Simulation summary

| Compound | Functional | Remark | Result |
|---|---|---|---|
| elementary step CH3CCH* + * → CH3CC* + H* on Mo(111) | harmonic transition-state theory on rev-vdW-DF2 | this method missed its lab check on barriers | decadic logarithm of the forward rate coefficient in s⁻¹ at 200 °C 8.6; decadic logarithm of the forward rate coefficient in s⁻¹ at 300 °C 9.5; decadic logarithm of the forward rate coefficient in s⁻¹ at 400 °C 10.1; log10 of the reverse rate constant in s⁻¹ at 300 °C, per site at unit coverages 5.3; log₁₀ of the surface reaction probability per collision from the gas phase at 300 °C 0.0 |
| step Al(CH3)(ad) + H(ad) → CH4(ad) + Al(ad) on the Rh (211) facet | harmonic transition-state theory on rev-vdW-DF2 | this method missed its lab check on barriers | base-10 logarithm of the per-site forward rate constant in s⁻¹ at 200 °C and unit coverages 0.2; base-10 logarithm of the per-site forward rate constant in s⁻¹ at 300 °C and unit coverages 2.3; base-10 logarithm of the per-site forward rate constant in s⁻¹ at 400 °C and unit coverages 3.8; log10 of the reverse rate constant in s⁻¹ at 300 °C, per site at unit coverages 4.3 |